Calculated properties

Q: What does SevenNet-0 (machine-learned potential) give for AgCuAl₂ (space group P-6m2)?
A: The bulk modulus K is 99 GPa.

Q: What does DFT (PBEsol) give for the C_N defect (next to 4 Al and 2 Sc) in ordered Sc₀.₆Al₀.₄N (space group Immm) (10% C doping)?
A: The computed maximum gap around the Fermi energy is 0.278 eV and the computed energy gap between occupied and unoccupied states is 0.000 eV.

Task: estimate the DFT (PBEsol) result for ordered Hf₀.₅Zr₀.₅O₂ (space group Pmmm).
Answer: ε∞ (isotropic average) 4.936 and orientationally averaged refractive index in the long-wavelength limit 2.222

Task: estimate the PET-OMAD-S (machine-learned potential) result for the (11-20) surface of InAlPSb (space group P3m1) (4.3 Å film).
Answer: surface energy γ 0.52 J/m²